Computed values

crystal, symmetry, theory, C44 [GPa], Poisson's ratio (Voigt–Reuss–Hill average), polycrystalline longitudinal elastic wave velocity vl [km/s], polycrystalline transverse sound velocity [km/s], Debye characteristic temperature from elastic data [K]
SrIrGe2, R-3m, MACE-MPA-0 (machine-learned potential), 31.64, 0.387, 3.637, 1.563, 188.3